First-principles data

| compound | case | theory | remark | result |
|---|---|---|---|---|
| gaseous MoCl4(NMe2) | name: tetrachloro(dimethylamido)molybdenum | ωB97M-V//ωB97X-D3(BJ) | - | Mo 4d character of the orbital vacated on vertical ionization 61 %; Cl 3p character of the orbital vacated on vertical ionization 32 %; √⟨r²⟩ of the orbital emptied upon vertical ionization 1.7 Å |
| gaseous Mo(CO)3(PF3) | name: tricarbonyl(trifluorophosphine)molybdenum | ωB97M-V//ωB97X-D3(BJ) | - | Mo 4d character of the orbital vacated on vertical ionization 69 %; O 2p character of the orbital vacated on vertical ionization 19 %; C 2p character of the orbital vacated on vertical ionization 9 %; √⟨r²⟩ of the orbital emptied upon vertical ionization 1.7 Å |
| gaseous Mo(PF3)5 | name: pentakis(trifluorophosphine)molybdenum | ωB97M-V//ωB97X-D3(BJ) | - | Mo 4d character of the orbital vacated on vertical ionization 77 %; P 3p character of the orbital vacated on vertical ionization 10 %; F 2p character of the orbital vacated on vertical ionization 8 %; weight of the vertical-ionisation hole orbital outside the span of the occupied free-atom shells 4 %; √⟨r²⟩ of the orbital emptied upon vertical ionization 1.6 Å |
| gaseous MoCl3(PMe3) | name: trichloro(trimethylphosphine)molybdenum | ωB97M-V//ωB97X-D3(BJ) | a ground state's spin is unsure | Mo 4d character of the orbital vacated on vertical ionization 63 %; Cl 3p character of the orbital vacated on vertical ionization 30 %; weight of the vertical-ionisation hole orbital outside the span of the occupied free-atom shells 4 %; √⟨r²⟩ of the orbital emptied upon vertical ionization 1.7 Å |
| gaseous MoH2Cl3 | name: trichlorodihydridomolybdenum | ωB97M-V//ωB97X-D3(BJ) | - | Mo 4d character of the orbital vacated on vertical ionization 71 %; Cl 3p character of the orbital vacated on vertical ionization 27 %; √⟨r²⟩ of the orbital emptied upon vertical ionization 1.6 Å |
| gaseous MoO2Cl | name: chlorodioxomolybdenum | ωB97M-V//ωB97X-D3(BJ) | - | Mo 4d character of the orbital vacated on vertical ionization 57 %; O 2p character of the orbital vacated on vertical ionization 19 %; Mo 5s character of the orbital vacated on vertical ionization 16 %; weight of the vertical-ionisation hole orbital outside the span of the occupied free-atom shells 5 %; √⟨r²⟩ of the orbital emptied upon vertical ionization 1.4 Å |
| gaseous MoCl5(NHMe2) | name: pentachloro(dimethylamine)molybdenum | ωB97M-V//ωB97X-D3(BJ) | - | Mo 4d character of the orbital vacated on vertical ionization 61 %; Cl 3p character of the orbital vacated on vertical ionization 36 %; √⟨r²⟩ of the orbital emptied upon vertical ionization 1.7 Å |
| gaseous Mo(CO)(PH3) | name: carbonyl(phosphine)molybdenum | ωB97M-V//ωB97X-D3(BJ) | a ground state's spin is unsure | Mo 4d character of the orbital vacated on vertical ionization 70 %; O 2p character of the orbital vacated on vertical ionization 15 %; C 2p character of the orbital vacated on vertical ionization 10 %; √⟨r²⟩ of the orbital emptied upon vertical ionization 1.6 Å |
| gaseous Mo(CO)3(CNMe) | name: tricarbonyl(methyl isocyanide)molybdenum | ωB97M-V//ωB97X-D3(BJ) | - | Mo 4d character of the orbital vacated on vertical ionization 68 %; O 2p character of the orbital vacated on vertical ionization 15 %; C 2p character of the orbital vacated on vertical ionization 11 %; N 2p character of the orbital vacated on vertical ionization 4 %; √⟨r²⟩ of the orbital emptied upon vertical ionization 1.9 Å |
| gaseous MoF2(OH) | name: difluoro(hydroxo)molybdenum | ωB97M-V//ωB97X-D3(BJ) | - | Mo 4d character of the orbital vacated on vertical ionization 78 %; F 2p character of the orbital vacated on vertical ionization 18 %; √⟨r²⟩ of the orbital emptied upon vertical ionization 1.2 Å |
| gaseous MoCl3(NCMe)2 | name: bis(acetonitrile)trichloromolybdenum | ωB97M-V//ωB97X-D3(BJ) | - | Mo 4d character of the orbital vacated on vertical ionization 62 %; Cl 3p character of the orbital vacated on vertical ionization 32 %; weight of the vertical-ionisation hole orbital outside the span of the occupied free-atom shells 4 %; √⟨r²⟩ of the orbital emptied upon vertical ionization 1.7 Å |
| gaseous MoH(CO)4 | name: tetracarbonylhydridomolybdenum | ωB97M-V//ωB97X-D3(BJ) | spin-contaminated | Mo 4d character of the orbital vacated on vertical ionization 63 %; C 2p character of the orbital vacated on vertical ionization 16 %; O 2p character of the orbital vacated on vertical ionization 12 %; C 2s character of the orbital vacated on vertical ionization 5 %; √⟨r²⟩ of the orbital emptied upon vertical ionization 1.8 Å |
| gaseous MoOCl(OMe) | name: chloro(methoxo)oxomolybdenum | ωB97M-V//ωB97X-D3(BJ) | - | Mo 4d character of the orbital vacated on vertical ionization 65 %; Cl 3p character of the orbital vacated on vertical ionization 16 %; O 2p character of the orbital vacated on vertical ionization 14 %; √⟨r²⟩ of the orbital emptied upon vertical ionization 1.6 Å |
| gaseous MoCl5(AsH3) | name: (arsine)pentachloromolybdenum | ωB97M-V//ωB97X-D3(BJ) | - | Mo 4d character of the orbital vacated on vertical ionization 62 %; Cl 3p character of the orbital vacated on vertical ionization 35 %; √⟨r²⟩ of the orbital emptied upon vertical ionization 1.7 Å |
| gaseous MoCl5 | name: molybdenum pentachloride | ωB97M-V//ωB97X-D3(BJ) | - | Mo 4d character of the orbital vacated on vertical ionization 60 %; Cl 3p character of the orbital vacated on vertical ionization 37 %; √⟨r²⟩ of the orbital emptied upon vertical ionization 1.7 Å |
| gaseous Mo(NtBu)2H | name: bis(tert-butylimido)hydridomolybdenum | ωB97M-V//ωB97X-D3(BJ) | - | Mo 4d character of the orbital vacated on vertical ionization 60 %; N 2p character of the orbital vacated on vertical ionization 18 %; Mo 5s character of the orbital vacated on vertical ionization 12 %; weight of the vertical-ionisation hole orbital outside the span of the occupied free-atom shells 5 %; √⟨r²⟩ of the orbital emptied upon vertical ionization 1.6 Å |